DFT results

HgZn2S2Se in Imm2, (100) surface, 3.9 Å film / DFT-PBEsol / average distance from each atom to its closest neighbor: 2.309 Å / slab thickness d between the centres of the outermost atoms: 2.628 Å / minimum nearest-neighbour distance: 2.241 Å
SrCd$_2$Sb$_2$ in P$\bar{3}$m1, No. 164, (11$\bar{2}$0) surface plane, 9.4 Å film / DFT-PBEsol / average distance from each atom to its closest neighbor: 2.924 Å / slab thickness d between the centres of the outermost atoms: 7.522 Å / minimum nearest-neighbour distance: 2.816 Å
NbW$_2$Si$_6$ in C2/m, No. 12, (001) surface plane, 4.5 Å film / DFT-PBE / average distance from each atom to its closest neighbor: 2.556 Å / slab thickness d between the centres of the outermost atoms: 3.464 Å / minimum nearest-neighbour distance: 2.528 Å
WMoB$_4$ in R3m, No. 160, (11$\bar{2}$0) surface plane, 4.5 Å film / DFT-PBEsol / average distance from each atom to its closest neighbor: 1.887 Å / slab thickness d between the centres of the outermost atoms: 3.102 Å / minimum nearest-neighbour distance: 1.657 Å